First-principles data

* lutetium nickel borocarbide (space group I4/mmm, No. 139), ε = +1.5% along [001], all other strain components zero: DFT-LDA density of electronic states g(E) within roughly 0.2 eV on either side of the Fermi level 0.502 states/eV per atom, strain energy 2.137 meV atom⁻¹, stress along the uniaxial loading direction (positive for tension) 5.272 GPa
* zinc silicate (space group I-42m, No. 121): GGA-PBEsol calculated bandgap energy 2.64 eV [experiment: Zn2SiO4 (willemite, R-3): band gap 5.4 eV]
* Li2PtCa (space group P4/mmm, No. 123): HSE C33 50.07 GPa, C44 14.81 GPa, isotropic Poisson ratio (VRH) 0.274, longitudinal wave speed cL in a polycrystal 3.506 km s⁻¹, transverse elastic wave velocity in the polycrystal 1.956 km s⁻¹, Debye temperature (elastic) 240.4 K
* MoLa6O12 (space group R-3, No. 148), (10-10) biaxial strain, ε = +1.5%: HSE calculated bandgap energy 3.75 eV
* CuAgLaCa (space group F-43m, No. 216): r²SCAN a-axis lattice constant 7.349 Å, crystallographic density Dx 5.864 g/cm³, average nearest-neighbor distance 3.182 Å
* Al2InAs2Sb (space group Pm, No. 6): GGA-PBEsol frequency of the lowest Γ-point optical mode (negative values denote imaginary frequencies) 26.16 cm⁻¹
* CuHg2GaSe3S (space group Cm): GGA-PBEsol modulus of rigidity (Hill average) 20.85 GPa, polycrystalline Young's modulus (Hill) 56.25 GPa, highest Gamma-point phonon wavenumber of the calculated cell 301.3 cm⁻¹, isotropic Poisson ratio (VRH) 0.349, longitudinal wave speed cL in a polycrystal 3.601 km s⁻¹, transverse elastic wave velocity in the polycrystal 1.734 km s⁻¹
* RuTa2Ti (space group Immm, No. 71): r²SCAN EPC constant λ 0.260, electronic MFP λe (T = 300 K) 12.37 nm